Compound & Space group & Functional & Volume [Å³/atom] \\
\hline
2H-GeSi & - & DFT (PBE) & 22.1 \\
hafnium zirconium titanium selenide (HfZrTiSe6) & P3m1 & r2SCAN meta-GGA & 21.5 \\